r²SCAN+rVV10 run on substrate-free ZrO2 film with a thickness of 8 cation layers, cut parallel to the (101) plane of the polar Pca21 crystal, polarized along c, with Cl⁻ and H⁺ adsorbed on the positive and negative surfaces respectively, each at a coverage of 1 per 37 Å² (remark: not checked against measurements) finished: interlayer spacing between cation layers 7 and 8 (numbered from the positively polarized surface) = 1.636 angstrom
DFT-r2SCAN run on Σ13 (31-40)[0001] symmetric tilt grain boundary in hcp Ti (remark: r2SCAN puts another bulk phase lower; a lower structure may exist; the boundary is a wide layer; the boundary was relaxed in a higher electronic state) finished: radius of the largest interstitial hole, to the nearest nucleus = 2.04 angstrom
r²SCAN ΔSCF on r²SCAN+rVV10 geometries run on α-cristobalite SiO2(101) with 4.9 single silanols per nm², O atom (in C5H13O2Si; bonded to C and Si; accepting an H bond from O; one of 2 alike) of the adsorbed product of the step O-H* + Si(nPr)(OMe)3 → O-Si(nPr)(OMe)2* + MeOH, coverage 0.61 per nm² (remark: its lab check passed, but had no case like this; the product may have lower forms) finished: oxygen 1s ionisation energy referred to the adsorbate-free surface's vacuum level after calibration against a single measured line = 538.34 eV, oxygen 1s core-electron binding energy shift (ΔCEBE) from the same level in the substrate = 0.36 eV, O 1s initial-state shift vs. the substrate line = 0.36 eV, final-state relaxation term in BE(O 1s) − BE(substrate O 1s) = 0.00 eV
DFT-HSE06 run on Nb2LaRb2O7 in Cmcm, structure relaxed with r2SCAN, axes chosen so that a > b > c finished: Sharvin conductance per unit area through the (111) plane = 0.188 ×10¹⁵ S/m²
scalar-relativistic Hartree-Fock run on an isolated pair of neutral S and Ta atoms, lowest electronic state found, classical scattering by the repulsive part of the potential, by centre-of-mass energy (remark: not checked against measurements) finished: momentum-transfer cross section at 100 eV = 4.14 Å², momentum-transfer cross section at 300 eV = 2.53 Å², momentum-transfer cross section at 1000 eV = 1.32 Å², momentum-transfer cross section at 3000 eV = 0.678 Å²
DFT-HSE06 run on β-Si3N4 in P6_3/m, vacancy–vacancy defect pair (Va_N–Va_Si), charge +1, spin 1, on the N site with 3 Si at a mean 1.73 Å, about C1 symmetry, nucleus: Si with 4 N at 1.70 to 1.75 Å, 1.7 Å from the atom with the most spin (remark: the isotropic part lacks core polarization) finished: Si-29 contact hyperfine constant = 13.9 MHz, axial component b of the ²⁹Si hyperfine tensor (A∥ = a + 2b) = -0.93 MHz
transition-state theory on PBEsol run on Ru(0001) B step with a triangular microfacet, Si at every third edge position and a single Ru adatom at it (remark: the same calculation in r2SCAN+rVV10 missed its lab check on barriers; functionals disagree on its spin; the added element's arrangement is assumed) finished: per-path rate constant for adatom hopping on the terrace at 25 °C = 0.0065 s⁻¹, per-path rate constant for adatom hopping on the terrace at 100 °C = 5.9 s⁻¹, per-path rate constant for adatom hopping on the terrace at 250 °C = 14000 s⁻¹, per-path rate constant for adatom hopping on the terrace at 400 °C = 1e+06 s⁻¹
scalar-relativistic r²SCAN run on pair of neutral W and Re atoms in vacuum, interaction energy as a fraction of the bare internuclear repulsion, lowest state identified (remark: not checked against measurements) finished: interatomic screening function at 0.45 Å separation = 0.0413, interatomic screening function at 0.5 Å separation = 0.0322, interatomic screening function at 0.6 Å separation = 0.0195, interatomic screening function at 0.7 Å separation = 0.0123, interatomic screening function at 0.8 Å separation = 0.00792, interatomic screening function at 0.9 Å separation = 0.00515
DFT-HSE06 run on V_O in a stack of (001) m-HfO2 between (001) TaC electrodes, 2.1 Å from the outermost atomic plane of the electrode at interface 1, coordinated by 2 Hf and 1 Ta, 7.5×10¹³ cm⁻² (remark: one site in one model; includes another atom's leaving its site; not checked against measurements) finished: E_f at the electrode's E_F (O2 molecule reference) = 4.84 eV, O scavenging energy, site to electrode interstitial (negative if favorable) = 6.32 eV, O scavenging energy, site to pre-existing electrode C vacancy (negative if favorable) = 2.55 eV, reaction energy for moving this site's oxygen atom to the nearer interface (negative = exothermic) = 1.22 eV
DFT-r2SCAN run on diamond cubic Si in Fd-3m, As on Si's site next to interstitial O, charge +1, Cs symmetry, atom: the defect's O, with 2 Si as neighbours finished: Si-O-Si angle = 161 deg
rev-vdW-DF2 run on CHCHC(a) → CHC(a) + CH(a) on iodine-precovered rhodium (111) at 4.0 I nm⁻², A = 1.01 nm² (remark: not checked against measurements) finished: ΔE of reaction with adsorbates at infinite separation = 0.31 eV
rev-vdW-DF2//r²SCAN+rVV10 run on hydroxylated rutile SnO2(110) at terminal and bridging OH coverages of 4.7 and 4.7 per nm², reaction O-H* + O-Sn(NMe2)3* → (O)2Sn(NMe2)2* + HNMe2 (later ligand exchange; following O-H* + Sn(NMe2)4 → O-Sn(NMe2)3* + HNMe2; the grafted Sn is bonded to one O and one OH of the surface), surface supercell of 1.29 nm² (remark: r2SCAN+rVV10 missed its lab check on barriers; a lower path may exist; other bonds change too; sensitive to the slab's thickness) finished: reverse activation barrier measured from the adsorbed final state = 0.47 eV, energetic span of the reaction path, desorption included (largest rise from any state to a later one) = 0.80 eV